Simulation summary

With rev-vdW-DF2//r²SCAN+rVV10, we obtain for the reaction MoO2Cl2 → MoOCl2* + O* at a full inhibitor layer of 3-hexyne (bound by hexyne → C6H9* + ½ H2; 3.2 per nm²), less one molecule per cell, on bare (0001) face of ruthenium (surface cell area 1.57 nm²) (remark: not checked against measurements; from a constrained structure, not a true saddle) a transition-state energy (relative to the separated reactants) of -0.81 eV and a shift of the transition-state energy by the inhibitor (inhibited less uninhibited surface, each at its best site) of 1.71 eV.
With transition-state theory on rev-vdW-DF2//r²SCAN+rVV10 (no better than guessing on published processes), we obtain for the initial uptake of tetrakis(dimethylamido)hafnium after the inhibitor trimethoxy(propyl)silane (100 Pa; a layer with a one-molecule gap in each cell wherever it stays) on bare W(110) against ZrO$_2$(-111) (monoclinic, hydroxylated, 4.5 bridging OH per nm²) (precursor partial pressure 10 Pa) (remark: this method missed its lab check on sticking probabilities; first steps on ideal surfaces, not a film's selectivity; this approach missed its lab check on selectivity; uptake on ZrO2 may be too low) a log10 of the uptake rate on W(110) over that on ZrO2 (150 °C) of 0.0.
With B2GP-PLYP-D3(BJ)//ωB97X-D3(BJ), we obtain for gas-phase RhI(CO)$_3$ fragmenting into Rh(CO)$_3$ and atomic iodine (remark: not checked against measurements) a bond dissociation energy at 0 K of 2.75 eV.
Calculations on gaseous CF2Br (name: bromodifluoromethyl radical) with CCSD(T)//ωB97X-D3(BJ) (remark: not checked against measurements) yield a vertical ionization energy of 9.68 eV, a vertical electron affinity of 0.77 eV, an adiabatic electron affinity of 2.29 eV and an anion vertical detachment energy of 3.68 eV.
With r²SCAN+rVV10, we obtain for wurtzite AlN with Zn on 8.33% of the cation sites and Ti on 8.33% of the cation sites ((0001) film at -2% biaxial strain, one quasi-random Al40Zn4Ti4N48 cell, single domain) (remark: not checked against measurements) a piezoelectric constant e33 of 1.29 C/m², a piezoelectric constant e31 of -0.71 C/m², a piezoelectric constant e15 of -0.40 C/m² and a piezoelectric constant e31,f of a clamped film of -1.11 C/m².
With DFT (r2SCAN), we obtain for polar o-Hf$_{0.5}$Zr$_{0.5}$O$_2$ with 6.25% of the cations replaced by Sc and 1.56% of the O sites left vacant as compensation ((001) layer biaxially strained by +2%, one Hf$_{15}$Zr$_{15}$Sc$_2$O$_{63}$ quasirandom cell, no configurational averaging) (remark: not checked against measurements) a mean static permittivity (at fixed strain) of 25.9, a static permittivity normal to the film (at fixed strain) of 27.0, a mean optical permittivity of 4.81, a static permittivity along the long axis a (at fixed strain) of 21.4, a static permittivity along b (at fixed strain) of 29.1 and a static permittivity along the polar axis c (at fixed strain) of 27.0.
With HSE06 + Boltzmann transport with a constant mean free path, we obtain for tetragonal KNb$_4$O$_6$ in P4/mmm (r2SCAN-relaxed structure) (remark: the same calculation in r2SCAN missed its lab check) an ordinary weak-field Hall coefficient at 295 K (negative if electron-like) (field along a) of 0.859 ×10⁻¹⁰ m³/C, an ordinary weak-field Hall coefficient at 295 K (negative if electron-like) (field along c) of 6.20 ×10⁻¹⁰ m³/C and an ordinary weak-field Hall coefficient at 295 K (negative if electron-like) (averaged over directions) of 2.64 ×10⁻¹⁰ m³/C.
Calculations on gaseous Ga(MeCp)Me (name: methyl(methylcyclopentadienyl)gallium) with ωB97M-V//ωB97X-D3(BJ) yield a Ga 4s share of the orbital emptied by vertical ionization of 38 %, a C 2p share of the orbital emptied by vertical ionization of 31 %, a Ga 4p share of the orbital emptied by vertical ionization of 21 %, a share of the orbital emptied by vertical ionization that lies outside the free atoms' occupied shells of 4 % and a root-mean-square radius of the orbital emptied by vertical ionization of 2.0 Å.
Calculations on the reaction Al(CH3CH(CH2)CH3)(iPr-amd)* → Al(CH3CH(CH2)CH3)* + iPr-amd* on Al/Ni-terminated NiAl(110) (iPr-amd: N,N'-diisopropylacetamidinate) with rev-vdW-DF2 (remark: this method puts whole depositions too far uphill) yield a reaction energy (each species adsorbed separately) of 0.46 eV.
Calculations on a Zn atom (bonded to 4 O; 3.30 Å from the defect) at an O vacancy holding one H (charge +1; as H on metal; the missing O was bonded to 2 In, 1 Ga and 1 Zn; nearest metals Ga at 1.7 Å, In at 2.4 Å, Zn at 2.6 Å, In at 2.8 Å and Zn at 3.2 Å) in amorphous InGaZnO4 with DFT (r2SCAN) (remark: such values missed their lab check; a learned potential made the glass) yield a quadrupole coupling C_Q of ⁶⁷Zn of 18.6 MHz and a field-gradient asymmetry η of 0.19.
Calculations on phosphorus substituting for antimony ($\mathrm{P_{Sb}}$) in zinc blende GaSb (zero net charge) with r²SCAN + T-matrix and Boltzmann transport (remark: this method missed its lab check) yield a threshold defect concentration (lowering the lattice thermal conductivity at 300 K by 10%) of 2.5e+19 cm⁻³ and a threshold defect concentration (lowering the lattice thermal conductivity at 300 K by 50%) of 3.2e+20 cm⁻³.
With RPBE ΔSCF on r²SCAN+rVV10 geometries, we obtain for a Si atom (bonded to O and 3 C) of intact adsorbed SiMe3(OMe) on clean RuAl(110) surface (surface coverage 1.00 nm⁻²) (remark: not checked against measurements; at best metastable, as a reacted form is lower; the hole is probably overscreened in this small cell) a core-level Si 2p3/2 binding-energy shift (relative to Si bonded to O and 3 C in gaseous SiMe3(OMe), after adding the adsorbate-free surface's work function) of -0.20 eV.
With r²SCAN + a wind-force scattering model, we obtain for the exchange of a host Al atom with a neighboring Al vacancy in trigonal Pt$_2$Al$_3$ in P-3m1 (migration path within the Al 2d sublattice, length 2.87 Å, fractional vector [0.33, 0.67, -0.29]) (remark: this method missed its lab check; its sign is often wrong in transition metals) an electron-wind coefficient K, the wind's effective charge times the resistivity (negative if pushed along the electron flow) (current along the jump) of -81 μΩ cm, an electron-wind coefficient K, the wind's effective charge times the resistivity (negative if pushed along the electron flow) (current along c) of -99 μΩ cm and an electron-wind coefficient K, the wind's effective charge times the resistivity (negative if pushed along the electron flow) (current across c) of -73 μΩ cm.
With PBE0-D3(BJ)/SMD//B3LYP-D4, we obtain for Si–O bond cleavage in Si(OSiH$_3$)$_2$(OH)-OSiH$_3$ (a cluster model of SiO$_2$) by H$_2$PO$_4$⁻ in aqueous solution (1 M etchant, 3 more waters treated explicitly, associative channel) (remark: this method missed its lab check) a Gibbs energy of the reactant complex relative to the separated reactants (25 °C) of 6.8 kJ/mol, a Gibbs energy of the first transition state relative to the separated reactants (Si-O forms, 25 °C) of 48.9 kJ/mol, a Gibbs energy of the intermediate relative to the separated reactants (adduct, 25 °C) of 34.8 kJ/mol, a Gibbs energy of the second transition state relative to the separated reactants (Si-O breaks and H transfer, 25 °C) of 55.9 kJ/mol and a Gibbs energy of the product complex relative to the separated reactants (25 °C) of 16.5 kJ/mol.
Calculations on a solute O atom at the (111) pure twist boundary (Σ7 CSL) in fcc Cu (1 solute atom per 1.16 nm²) with DFT (r2SCAN) (remark: only its sign was checked against measurements) yield a Rice-Wang change in the work of separation per solute atom (negative if embrittling) (solute at its most stable site on either fracture surface) of -1.10 eV and a change in the work of separation per area (solute at its most stable site on either fracture surface) of -0.15 J/m².
With hybrid DFT (HSE06), we obtain for aluminum substituting for titanium ($\mathrm{Al_{Ti}}$) in rutile TiO$_2$ (charge 0, spin 1/2, about C1 symmetry, nucleus: O with 3 Ti at 1.95 to 1.96 Å, 2.73 Å from the atom with the most spin, mean of 2 alike) a net p spin on the atom (in its PAW sphere) of 0.017 electrons.